First-principles data

r²SCAN run on Ba2PtAmO6 (C2/m) finished: energy above hull = 0.0 meV/atom, cohesive energy = 5.33 eV/atom, density = 9.05 g/cm³, formation energy with spin-orbit coupling = -2.475 eV/atom
r²SCAN run on Rb₂NpF₇ (C2/c, no. 15) finished: energy above hull = 0.0 meV/atom, cohesive energy = 4.67 eV/atom, density = 5.53 g/cm³, formation energy with spin-orbit coupling = -3.481 eV/atom
r2SCAN+rVV10 run on TlAg2RuCl8 (P2/m) finished: mean Bader basin volume (Tl) = 19.7 Å³, mean Bader basin volume (Ag) = 18.6 Å³, mean Bader basin volume (Ru) = 13.3 Å³, mean Bader basin volume (Cl) = 26.5 Å³
r²SCAN run on La₃Pd₃Al (Cmcm, no. 63) finished: plasma frequency = 2.79 eV, rms Fermi velocity = 2.99 ×10⁵ m/s, resistivity times mean free path = 21.1 ×10⁻¹⁶ Ω m², lowest plasma frequency = 2.10 eV, highest plasma frequency = 3.50 eV, resistivity times mean free path along best axis = 14.1 ×10⁻¹⁶ Ω m²
r²SCAN run on Ba₂Pt₄Sn₃Ge (P4̄m2, no. 115) finished: unscreened plasma energy of free electrons = 4.21 eV, least unscreened plasma energy over polarisations = 2.36 eV, lowest plasmon = 11.76 eV, plasmonic quality −ε1/ε2 at 633 nm = 0.76, sunlight absorbed by an opaque piece = 38 %, daylight through a 10 nm film = 39 %
r2SCAN+rVV10 run on PdSiSe₃ (C2/m, no. 12) finished: electron mass (along b) = 0.32 m_e, electron mass (at 5° from the normal to the ab plane) = 0.33 m_e, electron mass (at 5° from a) = 1.5 m_e
r²SCAN run on LiPd₆Si₄ (P6̄m2, no. 187) finished: states at the Fermi level per eV per atom of its element (Pd 4d) = 0.13, states at the Fermi level per eV per atom of its element (Si 3p) = 0.30
r2SCAN+rVV10 shifted to the HSE06 gap run on CH₇NO (Pbca, no. 61) finished: onset of direct absorption at 1 per μm = 7.06 eV, calculated onset above band gap = 0.15 eV, onset of direct absorption at 10 per μm = 8.51 eV, direct absorption at 589 nm = 0.00 per μm, efficiency of an ideal solar cell 0.5 μm thick by direct absorption = 0.0 %
r²SCAN run on NaBa₃Ir₂O₉ (P6₃/mmc, no. 194) finished: bulk over shear modulus = 2.71, longitudinal sound speed = 4.29 km/s, transverse sound speed = 2.13 km/s, mean sound speed = 2.40 km/s, Debye temperature = 293 K, minimum lattice thermal conductivity = 0.80 W/(m K)
r2SCAN+U run on Na2AgCeBr6 (C2) finished: energy of formation = -1.69 eV/atom
r2SCAN+U run on ZnMnO₃ (C2/m, no. 12) finished: mean electron mass = 2.70 m_e
r2SCAN+U run on Na2CeUCl8 (P2/m) finished: electrons per atom (filled shells, Ce 5d) = 1.5, electrons per atom (filled shells, Ce 4f) = 1.2, band centre from the valence band top (filled shells, Ce 4f) = -1.27 eV, electrons per atom (filled shells, U 6d) = 1.6, electrons per atom (filled shells, U 5f) = 3.2, band centre from the valence band top (filled shells, U 5f) = -0.09 eV
r²SCAN run on SrGaH₄I (C2/m, no. 12) finished: energy of formation = -0.56 eV/atom
r²SCAN run on Fe3Co4 (R-3m) finished: log moment slope with log volume = 0.43, hydrostatic bulk modulus = 197 GPa
r2SCAN+U+rVV10 run on Li₂Mn₂Br₇ (C2/m, no. 12) finished: calculated least direct gap = 0.54 eV
r2SCAN+U+rVV10 run on Tl₂Co₃F₈ (C2/m, no. 12) finished: electron mass within layers = 0.92 m_e, electron density of states mass = 2.2 m_e, effective density of conduction states at 300 K = 8e+19 per cm³, distance to the next conduction band of its spin = 0.03 eV, distance to the conduction bottom of the other spin = 0.15 eV, hole mass = 3.6 m_e